First-principles data

Within r²SCAN+rVV10, Br-adsorbed Ir(111) (θ = 11.8 Br/nm², initially adsorbate-free surface) (0.76 nm² cell) (remark: a rebuilt layer, which a real surface needn't reach) is found to have an average Bader charge on added Br atoms coordinated to 2 Ir of -0.22 e and a d(Br-Ir), mean for added Br bonded to 2 Ir of 2.541 Å.
Within harmonic transition-state theory on r²SCAN+rVV10//rev-vdW-DF2, the surface reaction CH2CH* + O* ⟶ CH2C* + OH* on the Ru(10-15) slab (remark: the same calculation in rev-vdW-DF2 missed its lab check on barriers) is found to have a log10 of the forward reaction rate per site in s⁻¹ at unit coverages and 200 °C of -2.4, a log10 of the forward reaction rate per site in s⁻¹ at unit coverages and 300 °C of 0.4, a log10 of the forward reaction rate per site in s⁻¹ at unit coverages and 400 °C of 2.3 and a log10 of the reverse reaction rate per site in s⁻¹ at unit coverages and 300 °C of -2.0.
the MoBr4 + SiI3 → MoBr3 + SiBrI3 reaction with all species adsorbed on Si-terminated Mo3Si(110) was studied in rev-vdW-DF2 (remark: this method puts whole depositions too far uphill), where its reaction energy for separately adsorbed reactants and products equals -0.20 eV.
An inhibitor layer of acetylacetone (enol) (bound by Hacac + OH* → C5H7O2* + H2O) on wz-CoO(0001) with 5.7 bridging OH nm⁻², as a model of the native oxide on cobalt (1.40 nm² cell, 0.7 molecules per nm²) was studied in r²SCAN+rVV10, where its highest occupied state of the slab referenced to the vacuum level equals -3.75 eV and its LUMO energy of the slab relative to the vacuum level equals -2.82 eV.